Mg5Zr3 (space group I4/mmm) | r2SCAN | volume: 22.1 Å³/atom